a-SiO2 with OH coverage of 4.1 nm⁻², I atom (in I2Ti; bonded to Ti; one of 2 alike) of the adsorbed product of the step O-H* + O-TiI3* → (O)2TiI2* + HI (earlier: TiI4 binds at O-H and loses I as HI), coverage 0.69 per nm²; r2SCAN ΔSCF on r2SCAN+rVV10 geometries (remark: its lab check passed, but had no case like this; one small patch, and a learned potential made the glass; the surface is metastable, as it has a lower form; the product may have lower forms); core-level I 3d5/2 binding energy (from the vacuum level of the adsorbate-free surface, calibrated to one measured line): 625.60 eV
Si(100)-(2×1) with every dimer capped by one OH and one H, the OH groups aligned on one side of the row, I atom (bonded to Ti; one of 4 alike) of intact adsorbed TiI4, coverage 0.85 per nm²; r2SCAN ΔSCF on r2SCAN+rVV10 geometries (remark: its lab check passed, but had no case like this; the surface is metastable, as it has a lower form; less sure, as electrons probably drifted into a level that the hole pulls down); core-level I 3d5/2 binding energy (from the vacuum level of the adsorbate-free surface, calibrated to one measured line): 624.12 eV
bare Mo(110), I atom (bonded to 3 Mo of the surface; one of 4 alike) of reacted SiI4 (split into Si (on Mo) and 4 × I (on Mo)), coverage 0.89 per nm²; RPBE ΔSCF on r2SCAN+rVV10 geometries (remark: its lab check passed, but had no case like this; other products may be lower); core-level I 3d5/2 binding energy (from the Fermi level, calibrated to one measured line): 620.11 eV
hydroxylated m-HfO2(-111) with terminal and bridging OH coverages of 2.3 and 2.3 nm⁻², I atom (in I3Si; bonded to Si, and to Hf of the surface) of reacted SiI4 (split into I3Si (on Hf and O) and I (on Hf)), coverage 0.76 per nm²; r2SCAN ΔSCF on r2SCAN+rVV10 geometries (remark: its lab check passed, but had no case like this; other products may be lower); core-level I 3d5/2 binding energy (from the vacuum level of the adsorbate-free surface, calibrated to one measured line): 625.67 eV